First-principles data

Task: estimate the r2SCAN+rVV10 result for a C atom (in CH3O; bonded to 3 H and O) of reacted SiPh(OMe)3 (split into C8H11O2Si (on O) and CH3O (on Si)) on dehydrated amorphous SiO$_{2}$ with strained, exposed Si sites and 1.4 free OH/nm² (0.69 nm⁻² coverage) (remark: one small patch, and a learned potential made the glass; the surface is metastable, as it has a lower form; other products may be lower).
Answer: bond length C-H 1.09 Å, bond length C-O 1.43 Å and height above the adsorbate-free surface's top heavy atom 1.1 Å